DFT results

When an O vacancy in amorphous In-W oxide (In:W = 14:1) (mean over sites) is calculated with r2SCAN + transition-state theory (remark: a learned potential made the glass; not checked against measurements; leaves out hops that are too fast for the theory, which lowers the mean), the log10 of the lowest-barrier hop's rate per second (charge +2, the vacancy moves, at 100 °C) is 4.6, the log10 of the lowest-barrier hop's rate per second (charge +2, the vacancy moves, at 250 °C) is 7.0 and the log10 of the lowest-barrier hop's rate per second (charge +2, the vacancy moves, at 400 °C) is 8.3. We ran HSE06 + transition-state theory with r2SCAN prefactors on substitutional Cl on the O site in amorphous In-Ga-O (In:Ga = 1:5) (average over sites) (remark: a learned potential made the glass; not checked against measurements; a lower hop is often missed; one hop doesn't show how mobile it is) and found that its log10 of the lowest-barrier hop's rate per second (charge +1, Cl moves to another place, at 100 °C) is -14.9, its log10 of the lowest-barrier hop's rate per second (charge +1, Cl moves to another place, at 250 °C) is -6.9 and its log10 of the lowest-barrier hop's rate per second (charge +1, Cl moves to another place, at 400 °C) is -2.4.